formula	functional	remark	result
glassy FeCoTa (atomic ratio Fe:Co:Ta = 76:13:11)	r2SCAN meta-GGA	a learned potential made the glass; some cells are partly ordered; this method failed its lab check	κ$_L$(300 K) 0.74 W/(m K)
Sn–Zr–Ge–O glass (26.7 at.% Sn, 4.7 at.% Zr, 2 at.% Ge and 66.7 at.% O)	r2SCAN+rVV10	a learned potential made the glass	mean Born charge of Ge 3.64 e; mean Born charge of O -2.14 e; mean Born charge of Sn 4.19 e; mean Born charge of Zr 5.01 e